Simulation summary

Calculations on a Mg antisite on the Cu site (Mg_Cu) in copper magnesium gallium sulfide (CuMg2GaS4) (I-42m) with DFT-HSE06 (remark: further charges may be stable) yield a trap level Et − Ev (+1/−1) of 2.86 eV and a trap depth Ec − Et (+1/−1) of 0.10 eV.
With DFT-r2SCAN, we obtain for a neutral O vacancy in Sr2Cu(HSeO3)2(SeO3)2 (P-1) (site 2i at 0.13 0.8 0.75, O-rich) an unrelaxed formation energy E_f of 2.79 eV and a change in net magnetisation of 0.0 Bohr magnetons.
With r²SCAN with HSE06 band edges, we obtain for a native Cu interstitial (Cu_i) in copper titanium selenide (Cu2TiSe3) (C2/m) (defect formation energy minimized over growth conditions) a defect formation energy ΔHD,q (q = +1, EF = EV) of -0.08 eV and a defect formation energy ΔHD,q (q = 0, EF = EV) of 0.66 eV.
With r²SCAN+rVV10, we obtain for a (10-14) slab of cadmium sulfide (CdS) (R3m) (Cd-terminated, with S beneath, from the bulk band edges) an electron affinity χ of 5.0 eV. In experiments on CdS (P63mc), the electron affinity is 4.5 eV (n-type).